CeYPaO<sub>6</sub> in No. 156 was studied in r²SCAN, where its shear modulus equals 87 GPa and its Young's modulus equals 228 GPa.

Within HSE06, Ni<sub>2</sub>IrO<sub>5</sub> in No. 2 is found to have a largest atomic moment of 1.63 μB and a magnetisation of 0.14 T.

The (210) facet of GeBr<sub>2</sub> in No. 227 was studied in r²SCAN, where its surface energy equals 0.1 J/m2.

Ba<sub>3</sub>RuNb<sub>4</sub>O<sub>14</sub>F in No. 100 was studied in r²SCAN, where its shear modulus equals 74 GPa and its Young's modulus equals 188 GPa.

Within r²SCANh, tetragonal Th4In2Fe2GePO10 in No. 99 (remark: the magnetic order is undecided) is found to have a net magnetic moment of 0.0 μB/atom.

Within HSE06, Ba<sub>3</sub>Mn<sub>2</sub>As<sub>2</sub>Te<sub>2</sub> in No. 166 is found to have a volume of 33 Å³/atom.

Within r²SCAN, CaBi in No. 194 is found to have a volume of 34 Å³/atom.

Nb<sub>6</sub>Mn<sub>6</sub>BeGeSi<sub>2</sub>As<sub>2</sub> in No. 143 was studied in r²SCAN, where its density equals 7.37 g/cm³, its energy above competing phases equals 3 meV/atom, its cohesive energy equals 4.98 eV/atom and its states at Fermi level equals 0.59 per eV per atom.

The (10-17) surface of La2SbSe in R-3m was studied in r²SCAN, where its work function equals 2.9 eV.

Within r²SCAN+U, Ni<sub>2</sub>SiO<sub>5</sub> in No. 14 is found to have a formation energy of -1.7 eV/atom.

Sr<sub>2</sub>AlSbO<sub>5</sub> in No. 57 was studied in r²SCAN, where its net magnetic moment equals 0.0 μB/atom.

AgAlF<sub>5</sub> in No. 15 was studied in r²SCAN, where its energy to give off F2 equals 3.13 eV per molecule and its mass that the first step gives off as F2 equals 8.3 %.

Rb<sub>2</sub>SrBeH<sub>6</sub> in No. 4 was studied in r²SCAN, where its net magnetic moment equals 0.0 μB/atom.

Within r²SCAN, Cr<sub>2</sub>GaGe in No. 129 is found to have a volume of 16 Å³/atom.

Cr<sub>2</sub>TiN<sub>2</sub> in No. 12 was studied in r²SCAN, where its volume equals 10 Å³/atom.

Within r²SCAN+rVV10, CdSb4Te4 in P-3m1 is found to have a shear modulus of 17 GPa and a Young's modulus of 44 GPa.